DFT results

| Compound | Symmetry | System | Theory | Remark | Result |
|---|---|---|---|---|---|
| hexagonal CsGdS2 | P6_3/mmc, no. 194 | P_S defect, 1/16 substitution | DFT (r2SCAN) | doubtful: the run may have ended in a false, metastable or unconverged electronic or spin state | total spin magnetic moment of the cell 57 μB |
| rhombohedral LaGaO3 | R-3c | Ti substituting for Ga, 12.5% Ti | PBEsol+U | - | total spin magnetic moment of the cell 0.999 μB; maximum local spin moment 0.873 μB |
| orthorhombic GeCu2O4 | Fddd, no. 70 | Pd_Cu defect, 1/8 substitution | DFT (r2SCAN) | - | total spin magnetic moment of the cell 1 μB; maximum local spin moment 0.690 μB |
| rhombohedral In2Al5P4As3 | R3m, no. 160 | neutral V_As defect (site 1 of 3), 42-atom simulation cell | DFT-PBEsol | doubtful: the moment doesn't fit the electron count, so bands are partly filled on this k-mesh | total spin magnetic moment of the cell 0.575 μB; maximum local spin moment 0.048 μB |
| trigonal SbTeCl | P3m1, no. 156 | neutral Te_Cl defect, 27-atom simulation cell | r²SCAN+D4 | - | total spin magnetic moment of the cell 0.993 μB; maximum local spin moment 0.240 μB |
| hexagonal CsAlF4 | P-62m, no. 189 | Si_Al defect, 1/6 substitution | DFT (r2SCAN) | doubtful | total spin magnetic moment of the cell 0.333 μB; maximum local spin moment 0.007 μB |
| tetragonal LiZn2GaO4 | I-42m, no. 121 | neutral Li_Zn defect, 32-atom simulation cell | r²SCAN+D3(BJ) | doubtful | total spin magnetic moment of the cell 0.498 μB; maximum local spin moment 0.063 μB |
| rhombohedral ordered In0.75Al0.25As | R3m, no. 160 | neutral As_i defect, 48-atom simulation cell | DFT-PBEsol | doubtful: it relaxed to a cell whose proportions differ from the given one's by over 8% | total spin magnetic moment of the cell 0.363 μB; maximum local spin moment 0.049 μB |
| orthorhombic K2H2AlOF5 | Cmcm, no. 63 | Sn_Al defect, 1/4 substitution | DFT (LDA) | doubtful: it relaxed to a cell whose proportions differ from the given one's by over 8% | total spin magnetic moment of the cell 1 μB; maximum local spin moment 0.371 μB |
| rhombohedral ZnCr2GeO6 | R3, no. 146 | Sn_Ge defect, 1/4 substitution | vdW-DF-C09 | - | total spin magnetic moment of the cell 24 μB; maximum local spin moment 2.833 μB |
| monoclinic CdZnSiO4 | Cm, no. 8 | Au_Zn defect (3-fold site), 1/4 substitution | r²SCAN+D3(BJ)-ATM | - | total spin magnetic moment of the cell 1 μB; maximum local spin moment 0.372 μB |
| rhombohedral TiSe2O6 | R3, no. 146 | Ti-site vanadium, 1/4 substitution | PBEsol+SOC | - | total spin magnetic moment of the cell 0.999 μB; maximum local spin moment 0.917 μB; maximum absolute local orbital moment 0.212 μB |
| orthorhombic CoN2O2I | Pnma, no. 62 | neutral V_N defect (site 1 of 2), 48-atom simulation cell | rVV10 | - | total spin magnetic moment of the cell 3 μB; maximum local spin moment 1.616 μB |
| orthorhombic SnS | Pnma, no. 62 | Rh_Sn defect, 1/16 substitution | DFT (r2SCAN) | - | total spin magnetic moment of the cell 1 μB; maximum local spin moment 0.530 μB |
| orthorhombic CuGeO3 | Pmma, no. 51 | Se_Ge defect, dopant: Se, 25% | optB86b-vdW+U | not the ground state | total spin magnetic moment of the cell 4 μB; maximum local spin moment 0.782 μB |
| cubic ordered Sr0.75Ca0.25Se | Pm-3m, no. 221 | Ag_Sr defect, 1/12 substitution | DFT (LDA) | - | total spin magnetic moment of the cell 0.993 μB; maximum local spin moment 0.163 μB |
| Zn3S2Se | I-4m2 | In substituting for Zn (next to 4 S), 1 in 15 | MS-B86bl | - | total spin magnetic moment of the cell 0.926 μB; maximum local spin moment 0.272 μB |
| rhombohedral Al7P5As2 | R3m, no. 160 | Ge_As defect (site 1 of 2), 1/8 substitution | DFT-PBEsol | doubtful: the moment doesn't fit the electron count, so bands are partly filled on this k-mesh | total spin magnetic moment of the cell 0.556 μB; maximum local spin moment 0.114 μB |
| Rb4AuICl2 | P2/m | Te substituting for Cl (site 2 of 2), 1 in 8 | DFT-PBEsol | - | total spin magnetic moment of the cell 1 μB; maximum local spin moment 0.717 μB |
| orthorhombic Cs2AgCuO4 | Amm2, no. 38 | neutral V_Cs defect (6-fold site), 32-atom simulation cell | LDA+U | - | total spin magnetic moment of the cell 0.997 μB; maximum local spin moment 0.089 μB |
| orthorhombic NaLi2AsO4 | Pmn2_1, no. 31 | P_O defect (site 2 of 3), 1/16 substitution | DFT-PBEsol | - | total spin magnetic moment of the cell 1 μB; maximum local spin moment 0.397 μB |
| triclinic Sb2CrS6 | P-1, no. 2 | P_S defect (next to 1 Cr and 2 Sb), 1/24 substitution | M06-SX | - | total spin magnetic moment of the cell 10.32 μB; maximum local spin moment 3.194 μB |
| CaAgSeCl | R-3m | Pb substituting for Ag, 1 in 8 | r²SCAN+D3(BJ) | - | total spin magnetic moment of the cell 0.960 μB; maximum local spin moment 0.110 μB |
| Cd5Hg2S6Se | Imm2 | neutral Cd vacancy (site 3 of 5), 28-atom cell | DFT-PBEsol | doubtful: the moment doesn't fit the electron count, so bands are partly filled on this k-mesh | total spin magnetic moment of the cell 1.153 μB; maximum local spin moment 0.194 μB |
| tetragonal SrTiO3 | I4/mcm, no. 140 | In_Sr defect, 1/8 substitution | DFT (r2SCAN) | doubtful: the cell's symmetry or starting geometry may have kept it from a lower structure | total spin magnetic moment of the cell 0.200 μB; maximum local spin moment 0.021 μB |
| tetragonal MnHg7S8 | P-4m2, no. 115 | pair in the far arrangement | DFT (r2SCAN) | - | total spin magnetic moment of the cell 9.93 μB; maximum local spin moment 4.330 μB; defect–defect interaction energy (negative if attractive) 0.003 eV |
| SrLa2SnO6 | R3 | Ce substituting for La (site 2 of 2), 1 in 8 | HLE17 | - | total spin magnetic moment of the cell 1.002 μB; maximum local spin moment 1.036 μB |
| tetragonal Na2CdTiO4 | I-4, no. 82 | P_O defect, 1/16 substitution | EV93 | - | total spin magnetic moment of the cell 1.002 μB; maximum local spin moment 0.351 μB |
| CePdGa6 | P4/mmm | Li substituting for Ga (next to 5 Ga), 1 in 24 | DFT-PBEsol | doubtful: the cells may be in different spin or electronic states, so their differences needn't come from the stated change | total spin magnetic moment of the cell 1.461 μB |
| MgZnSiO4 | Cm | neutral Si vacancy (site 2 of 2), 28-atom cell | r²SCAN+rVV10 | - | total spin magnetic moment of the cell 4 μB; maximum local spin moment 1.279 μB |
| trigonal Zr2Sn3S10 | P-3m1, no. 164 | Bi_Sn defect (site 2 of 2), 1/9 substitution | r²SCAN+D3(BJ) | doubtful | total spin magnetic moment of the cell 0.125 μB; maximum local spin moment 0.014 μB |
| orthorhombic C3N | Cmmm, no. 65 | neutral C_N defect, 32-atom simulation cell | rev-vdW-DF2 | doubtful: the moment doesn't fit the electron count, so bands are partly filled on this k-mesh | total spin magnetic moment of the cell 0.510 μB; maximum local spin moment 0.174 μB |